Computed values

Mg6GaSn (P4/mmm), neutral Ga-on-Mg antisite (next to 4 Ga and 8 Mg), 32-atom cell, from the pure elements
functional: r2SCAN+SOC
defect formation enthalpy ΔHf: -0.09 eV

KHI2 (I4/mcm), (100) surface, 7.9 Å film
functional: r2SCAN
ionization potential (IP): 6.61 eV